SrAl2Si2 in P-3m1, (11-20) slab, 12.5 Å film | PBE+D3 (remark: doubtful: the gap is so narrow that the bands may be crossed or inverted) | computed band gap 0.1 eV